Computed values

PrPt2 [Fd-3m, no. 227]; PBE (remark: 4f moments left out); magnetic moment per atom: 0.00 μ_B/atom
CsCrF6 [R-3, no. 148]; r²SCAN+U; formation energy from the elements: -2.63 eV/atom
TlBiSeI2 [P21/m, no. 11]; rev-vdW-DF2; V/N: 37.7 Å³ per atom
NiCoAlO4 [P4122, no. 91]; r²SCAN+U; V/N: 9.3 Å³ per atom
Ba2PdO3 [Immm]; r²SCAN+rVV10; incompressibility: 101 GPa
LiOsWO6 [Pbcn]; r²SCAN+rVV10; V/N: 10.7 Å³ per atom
Ni2CdB [C2/m]; r2SCAN; V/N: 11.3 Å³ per atom
La2HfO4Cl2 [I4/mmm, no. 139]; HSE06; calculated minimum direct energy gap: 5.86 eV; mass density: 6.23 g cm⁻³; energy above the lowest-energy combination of other phases: 143 meV per atom